DFT results

With PET-OMAD-S (machine-learned potential), we obtain for trigonal MgPbSnSe3 (P3m1) a formation energy per atom of -0.7 eV per atom. With SevenNet-0 (machine-learned potential), we obtain for trigonal NbMoCN (P3m1) a formation energy per atom of -0.4 eV per atom. With PBEsol, we obtain for Li2MgAg3 (P-3m1) a formation energy per atom of -0.2 eV per atom. With MS2, we obtain for cubic YRh3Al (Pm-3m) a formation energy per atom of -0.3 eV per atom. Calculations on hexagonal TiTa2N3 (P-6m2) with PBEsol yield a formation energy per atom of -1.4 eV per atom. Calculations on cubic Li3Cu (Pm-3m) with PBEsol yield a formation energy per atom of 0.1 eV per atom. With MACE-MPA-0 (machine-learned potential), we obtain for trigonal TaNbC (P3m1) a formation energy per atom of -0.6 eV per atom. With PET-OMAD-S (machine-learned potential), we obtain for cubic Si4GeC3 (P-43m) a formation energy per atom of 0.2 eV per atom. With LAK, we obtain for monoclinic Cd2TeSe (Cm) (remark: doubtful: it includes the strain energy of another functional's geometry) a formation energy per atom of -0.7 eV per atom. Calculations on cubic Y3PbS4 (Pm-3m) with PBEsol yield a formation energy per atom of -1.6 eV per atom. With PBE+rVV10L, we obtain for tetragonal Ti2MoCN2 (I4mm) (remark: doubtful: it includes the strain energy of another functional's geometry) a formation energy per atom of -1.1 eV per atom. With PBEsol, we obtain for rhombohedral Ti2CO (R-3m) a formation energy per atom of -1.9 eV per atom. With PBEsol, we obtain for trigonal LuYO3 (P3m1) a formation energy per atom of -3.6 eV per atom. Calculations on Ga2AlP2Sb (Cm) with vdW-DF yield a formation energy per atom of -0.4 eV per atom. With MACE-MPA-0 (machine-learned potential), we obtain for TaTiNbN3 (I4mm) a formation energy per atom of -1.2 eV per atom. With PBEsol, we obtain for Li4ICl3 (Pm-3m) a formation energy per atom of -1.7 eV per atom.